Calculated properties

## polar orthorhombic (Pca21) Hf0.5Zr0.5O2 with Ca on 3.12% of the cation sites and compensating vacancies on 1.56% of the O sites, (001) film at 0% biaxial strain, one quasi-random Zr16Hf15CaO63 cell, single domain, axis 1 the long one and 3 along the polarization as counted from fluorite
r2SCAN results
remark: not checked against measurements
d33,f (clamped film, out-of-plane): -3.14 pm/V